DFT results

Ga2CS (space group P3m1) (+2.4% biaxial strain in the (10-10) plane) was studied in PET-MAD-S 1.6 (machine-learned potential), where its lowest q = 0 optical phonon frequency ν$_{opt}$ (minus sign if imaginary) equals 109.4 cm-1.
Li$_2$PTaO$_6$ (space group R3, no. 146) was studied in PBE, where its lowest q = 0 optical phonon frequency ν$_{opt}$ (minus sign if imaginary) equals 134.3 cm-1.
Within PET-OMat-S (machine-learned potential), cubic Laves phase HfNi$_2$ is found to have a lowest q = 0 optical phonon frequency ν$_{opt}$ (minus sign if imaginary) of 82.62 cm-1.
CsSr$_2$AsI$_2$ (space group P-6m2, no. 187) was studied in PBE, where its lowest q = 0 optical phonon frequency ν$_{opt}$ (minus sign if imaginary) equals 35.53 cm-1.
P-Cu$_2$WS$_4$ (ε$_{biax}$ = +1.5% in the (001) plane) was studied in PBE+D3(BJ), where its lowest q = 0 optical phonon frequency ν$_{opt}$ (minus sign if imaginary) equals 91.71 cm-1 and its mean clamped-ion dielectric constant equals 6.310.
Ba$_2$Au$_3$Sc$_3$O$_8$ (space group R32, no. 155) was studied in MACE-MPA-0 (machine-learned potential), where its lowest q = 0 optical phonon frequency ν$_{opt}$ (minus sign if imaginary) equals -240.7 cm-1.
Within PET-OMAD-S (machine-learned potential), Ag$_5$CuSn$_2$ (space group Pmm2, no. 25) is found to have a lowest q = 0 optical phonon frequency ν$_{opt}$ (minus sign if imaginary) of 21.41 cm-1.
YIr$_2$ (space group Fd-3m, no. 227) (same cell size and shape as YAl$_2$) was studied in MACE-MPA-0 (machine-learned potential), where its lowest q = 0 optical phonon frequency ν$_{opt}$ (minus sign if imaginary) equals 21.00 cm-1.